Formula & System & Theory & Remark & Bader charge of Zr (ground state) [e] & Bader charge of Zr (with the core hole, counting its charge) [e] & Range of the initial-state Zr 3d5/2 shifts over the like atoms (highest less lowest) [eV] \\
\hline
bare monoclinic ZrO2(-111) & surface Zr atom (bonded to 6 O, and to Cl of the adsorbate; 1.3 Å below the adsorbate-free surface's top heavy atom; one of 4 alike) beside reacted SiCl4 (split into Cl3Si (on O and Zr) and Cl (on Zr)), coverage 0.75 per nm² & r²SCAN on r²SCAN+rVV10 geometries & other products may be lower & 2.63 & 2.65 & 0.37 \\